Computed values

Calculations on Sn replacing As in WZ AlAs (1 in 18) with DFT (LDA) yield a cell length a of 3.991 Å, a lattice parameter c of 6.616 Å, a mean dopant–neighbour distance over the 4 closest atoms of 2.587 Å and a ΔV_atom/V_atom of 1.464 %.
With DFT-PBE, we obtain for As replacing Ge in orthorhombic NiGe (1 in 16) a density of electronic states g(E) within roughly 0.4 eV on either side of the Fermi level of 0.365 states/eV per atom.